PET-OMat-S (machine-learned potential) gives the (1 0 0) face of NiSrGeN [P4/nmm, no. 129] (slab thickness = 5.6 Å) a γ_surf of 1.06 J/m^2.
r2SCAN+SOC gives the (11-20) face of PdBaP [P-6m2, no. 187] (slab thickness = 4.2 Å) (remark: doubtful: it includes the strain energy of another functional's geometry) a γ_surf of 0.84 J/m^2.
PBEsol gives the (1 1 0) face of Ru2MoNb3 [P4/mmm, no. 123] (slab thickness = 4.5 Å) a γ_surf of 2.49 J/m^2.
MACE-MPA-0 (machine-learned potential) predicts that the (1 0 0) face of Sn2La4O [I4/mmm, no. 139] (slab thickness = 12.1 Å) has a γ_surf of 0.69 J/m^2.
r2SCAN+SOC predicts that the (1 1 0) face of Ru3Ti5 [P4/mmm, no. 123] (slab thickness = 8.6 Å) (remark: doubtful: it includes the strain energy of another functional's geometry) has a γ_surf of 2.37 J/m^2.
MACE-MPA-0 (machine-learned potential) gives the (11-20) face of IrTiGe [P-6m2, no. 187] (slab thickness = 4.2 Å) a γ_surf of 1.64 J/m^2.
HSE06 predicts that the (001) surface of Au3Ag2Zn2 [C2/m] (12.6 Å film) (remark: doubtful: it includes the strain energy of another functional's geometry) has a γ_surf of 1.17 J/m^2.
r²SCAN predicts that the (110) surface of Ti3IrCo2 [P4/mmm] (8.3 Å film) (remark: doubtful: it includes the strain energy of another functional's geometry) has a γ_surf of 2.13 J/m^2.